Calculated properties

Se2 Ta1 Te2 W1 [P-6m2], external pressure of 6 GPa; MS2; density of states within about 0.2 eV of the Fermi level: 0.494 states/eV per atom
As4 Cr4 Cs1 K1 [C2/m], external pressure of 1 GPa; DFT-PBE; density of states within about 0.2 eV of the Fermi level: 0.336 states/eV per atom
WTi [Imma], on the lattice of WMo; WC; density of states within about 0.2 eV of the Fermi level: 1.168 states/eV per atom; mean Fermi velocity: 3.496 10⁵ m/s
N3 W2 Zr1 [Immm]; DFT-PBEsol; density of states within about 0.2 eV of the Fermi level: 0.444 states/eV per atom
Co6 Ta1 W1 [P-6m2]; DFT (LDA); density of states within about 0.2 eV of the Fermi level: 0.941 states/eV per atom
Al1 Li1 Te2 [Amm2]; DFT (LDA) (remark: doubtful); density of states within about 0.2 eV of the Fermi level: 0.308 states/eV per atom
full-Heusler FeCo2In; DFT-PBE (remark: doubtful); density of states within about 0.2 eV of the Fermi level: 0.392 states/eV per atom; spin polarisation near the Fermi level: 7.68 %
simple cubic Bi; DFT-PBE; density of states within about 0.2 eV of the Fermi level: 0.577 states/eV per atom; mean Fermi velocity: 16.40 10⁵ m/s
dhcp Ag, uniaxial strain ∥ [1-100]: +0.75%; DFT-PBE; density of states within about 0.2 eV of the Fermi level: 0.272 states/eV per atom; mean Fermi velocity: 13.56 10⁵ m/s
Al1 Au1 I1 P1 [R3m]; rev-vdW-DF2; density of states within about 0.2 eV of the Fermi level: 0.349 states/eV per atom; mean Fermi velocity: 4.924 10⁵ m/s
Al2 O6 Pb1 Zn1 [P-6m2], with the lattice vectors of ZnSc2PbO6; DFT-r2SCAN; density of states within about 0.2 eV of the Fermi level: 0.133 states/eV per atom
SiAl7 [P4/mmm]; DFT-r2SCAN; density of states within about 0.2 eV of the Fermi level: 0.378 states/eV per atom